a-GeSe, reaction Ge-Se + CH3OH → Ge-OCH3 + H-Se of one molecule with one Ge-Se bond, at one 2.58 Å bond picked as typical, with the attacked Ge bonded to 2 Se and 1 Ge, and the leaving Se to 3 Ge at angles of 92° and 93° to the bond, at the transition state | r2SCAN+rVV10 (remark: a learned potential made the glass; other bonds change too) | atoms-in-molecules (AIM) charge on the Ge undergoing attack: 0.87 e | Bader effective charge of the departing Se atom: -0.52 e | net atomic charge of the molecule's O from Bader analysis: -1.17 e | Bader charge of the transferred hydrogen: 0.25 e